## Mo3TaSe8 (P-6m2), biaxially strained by +1.6% in the (0001) plane
PBE+D3(BJ) results
strain-induced change in total energy: 6.413 meV per atom
mean biaxial stress (tension positive): 3.279 GPa

## Ge2SiN4 (I-42d), biaxially strained by -1.5% in the (100) plane
r²SCAN results
strain-induced change in total energy: 4.739 meV per atom
mean biaxial stress (tension positive): -4.560 GPa

## InSc3N4 (P-43m), biaxially strained by +1% in the (111) plane
GGA-PBE results
strain-induced change in total energy: 2.094 meV per atom
mean biaxial stress (tension positive): 2.337 GPa

## NiCo2FeB4 (Pm), under uniaxial strain of -1% in the [010] direction
PET-OMat-S (machine-learned potential) results
strain-induced change in total energy: 0.525 meV per atom
tension-positive uniaxial stress: -2.211 GPa

## Ge3Si (P-4m2), under uniaxial strain of +1.5% in the [100] direction
LDA results
strain-induced change in total energy: 2.135 meV per atom
tension-positive uniaxial stress: 2.130 GPa

## HgCd2S2Se (P3m1), -2.4% biaxial strain in the (0001) plane
Stillinger-Weber (force field) results
strain-induced change in total energy: 11.74 meV per atom
mean biaxial stress (tension positive): -3.113 GPa

## GaInSc2O6 (R3), biaxially strained by -0.75% in the (10-10) plane
GGA-PBE results
strain-induced change in total energy: 1.175 meV per atom
mean biaxial stress (tension positive): -1.978 GPa

## AlGa5N6 (P3m1), biaxially strained by -2.4% in the (0001) plane
GFN1-xTB (tight binding) results
strain-induced change in total energy: 10.38 meV per atom
mean biaxial stress (tension positive): -5.591 GPa

## TaScO4 (Cmmm), biaxially strained by -3% in the (100) plane
GGA-PBEsol results
strain-induced change in total energy: 36.97 meV per atom
mean biaxial stress (tension positive): -17.45 GPa

## Ta2HfMgO8 (C2), uniaxial ε_[001] = +1%, ε⊥ = 0
SevenNet-l3i5 (machine-learned potential) results
strain-induced change in total energy: 1.342 meV per atom
tension-positive uniaxial stress: 3.772 GPa

## InScN2 (P4/mmm), under uniaxial strain of +3.6% in the [110] direction
GGA-PBE results
strain-induced change in total energy: 9.867 meV per atom
tension-positive uniaxial stress: 6.998 GPa

## wurtzite LiF, biaxially strained by +2% in the (11-20) plane
CHGNet 0.3.0 (machine-learned potential) results
strain-induced change in total energy: 1.228 meV per atom
mean biaxial stress (tension positive): 0.982 GPa

## GaCuSe2 (P63/mmc), biaxially strained by -3% in the (0001) plane
MACE-MPA-0 (machine-learned potential) results
strain-induced change in total energy: 12.45 meV per atom
mean biaxial stress (tension positive): -3.013 GPa

## scheelite-type CrYO4, biaxially strained by +1% in the (001) plane
PET-OMat-S (machine-learned potential) results
strain-induced change in total energy: 2.019 meV per atom
mean biaxial stress (tension positive): 2.566 GPa

## Fe3Mn (R-3m), biaxially strained by -0.5% in the (11-20) plane
MEAM (force field) results
strain-induced change in total energy: 0.624 meV per atom
mean biaxial stress (tension positive): -1.702 GPa

## AlMo2W (Ama2), uniaxial ε_[001] = +2.4%, ε⊥ = 0
MACE-MPA-0 (machine-learned potential) results
strain-induced change in total energy: 11.00 meV per atom
tension-positive uniaxial stress: 9.147 GPa